Lu2GeO5 in C2/c, no. 15 by r2SCAN+rVV10 → shear modulus 57 GPa, Young's modulus 138 GPa
FeB-type LaCu by r2SCAN+rVV10 → shear modulus 14 GPa, Young's modulus 39 GPa
MgCd2S3 in Cmc21, no. 36 by r2SCAN+rVV10 → magnetic moment 0.00 μB/atom
Pd12InBi3(114) slab in P4/mmm, no. 123, slab: large by RPBE → adsorption energy of C by RPBE 2.93 eV
BiCo2O6(0001) slab in P-31m, no. 162, slab: large by RPBE (remark: relaxed again to a volume 10% larger than its try's) → adsorption energy of H by RPBE -1.74 eV, adsorption energy of OOH by RPBE 4.50 eV, adsorption energy of H less that of OOH by RPBE -6.24 eV
Y2Ni9Ga in Cmmm, (001) surface by DFT (r2SCAN) → surface energy 2.00 J/m2
SrPd4Si2 in P42/mnm by DFT (r2SCAN) → density 7.96 g/cm³, energy above competing phases 45 meV/atom, cohesive energy 4.64 eV/atom, states at Fermi level 0.52 per eV per atom
In11RhMo12O48 in Cmmm, no. 65 by r2SCAN+U → formation energy -1.93 eV/atom
SrIr4In2Ge4 in I-42m, no. 121 by DFT (r2SCAN) → shear modulus 84 GPa, Young's modulus 212 GPa
MnAl2(001) slab in P4/mmm, no. 123 by DFT (r2SCAN) (remark: on (001), nearest to Al) → barrier to splitting gaseous H2 in r2SCAN 0.45 eV, transition-state energy for splitting H2 in r2SCAN 0.45 eV
BaScF5 in C2/c, no. 15 by DFT (r2SCAN) → magnetic moment 0.00 μB/atom
rock-salt ZrN in Fm-3m, no. 225 by DFT (r2SCAN) → density 7.25 g/cm³, energy above competing phases 15 meV/atom, cohesive energy 7.17 eV/atom, states at Fermi level 0.33 per eV per atom [lab value: density = 7.09 g/cm³ (cubic, 298 K), cohesive energy = 335 kcal/mol]
Er2(SeO3)3 in P-1 by derived from HSE06, and from the study of self-trapping (r2SCAN, with the carrier's self-interaction removed), with any spin-orbit correction (remark: 4f levels left out) → calculated band gap, with any spin-orbit shift, less the depth of the self-trapped hole's level 3.73 eV
Sc4InN3(10-10) slab in P63/mmc, no. 194 by r2SCAN+rVV10 → work function 3.11 eV
PrPtSi in I41md, no. 109 by DFT (r2SCAN) → formation energy -1.22 eV/atom
ordered Mg0.5Zn0.5Se(100) slab in P-4m2, no. 115 by r2SCAN+rVV10 → surface energy 0.58 J/m2